r2SCAN run on GaScY2N4 (R-3m), uniaxially strained by -4.5% along [1-100] finished: mean transverse strain ε_trans = 1.851 %